Computed values

At the MS-PBEl level, orthorhombic Zr2CuAl5 [Pbam] shows a density of states within about 0.4 eV of the Fermi level of 0.263 states/eV per atom.
According to TM, the neutral magnesium vacancy (V_Mg) (12-fold site) in hexagonal Mg6ZnIn2 [P-62m] (calculated in a cell of 27 atoms) has a density of states within about 0.4 eV of the Fermi level of 0.414 states/eV per atom.
At the HSEsol level, arsenic on the germanium site (As_Ge) (site 1 of 2) in tetragonal SrMgRh2Ge2 [P4mm] (substitution level 1/8) shows a density of states within about 0.4 eV of the Fermi level of 0.298 states/eV per atom.
According to r²SCAN+SOC, Mo substituting for Zr (site 3 of 3) in HfZr5N5 [P-1] (1 in 15) has a density of states within about 0.4 eV of the Fermi level of 0.370 states/eV per atom.
At the HSE12s level, tetragonal SrPdAgGe2 [I-4m2] shows a density of states within about 0.4 eV of the Fermi level of 0.360 states/eV per atom.
According to MS-PBEl, In4Sb3Se [I-42m] has a density of states within about 0.4 eV of the Fermi level of 0.290 states/eV per atom.
According to rVV10, monoclinic Ta4MoSe10 [Cm] has a density of states within about 0.4 eV of the Fermi level of 0.571 states/eV per atom.
At the r²SCAN+SOC level, the neutral barium vacancy (V_Ba) in rhombohedral BaPtAl2 [R3m] (calculated in a cell of 32 atoms) shows a density of states within about 0.4 eV of the Fermi level of 0.533 states/eV per atom.
At the optPBE-vdW level, a neutral carbon interstitial (C_i) in rhombohedral Ti3Mo3Al2 [R32] (calculated in a cell of 32 atoms) shows a density of states within about 0.4 eV of the Fermi level of 1.019 states/eV per atom.
At the MS-B86bl level, sodium on the iron site (Na_Fe) in tetragonal FeSi2 [P4/mmm] (doped with 12.5% sodium) shows a density of states within about 0.4 eV of the Fermi level of 0.287 states/eV per atom, a spin polarisation near the Fermi level of 43.60 %, a net spin moment of the cell of 2.931 μB and a largest spin moment on one atom of 0.751 μB.
At the DFT (LDA) level, tetragonal Y2MnPt3Si4 [P-4m2] shows a density of states within about 0.4 eV of the Fermi level of 0.543 states/eV per atom.
According to DFT-PBEsol, carbon on the nitrogen site (C_N) (site 4 of 8) in trigonal NbMo3N4 [P3m1] (doped with 4.17% carbon) has a density of states within about 0.4 eV of the Fermi level of 0.365 states/eV per atom.